* AlAs (aluminum arsenide), vanadium atom occupying an Al lattice site: DD-RSH-CAM (remark: this method missed its lab check on levels) luminescence band width at 300 K for capture of a hole by the defect with charge -1 0.28 eV
* tetragonal PbTiO3 (space group P4mm), interstitial Zn: DD-RSH-CAM (remark: a lower state may be missing; this method missed its lab check on levels) luminescence band width at 300 K for capture of a hole by the defect with charge +1 0.73 eV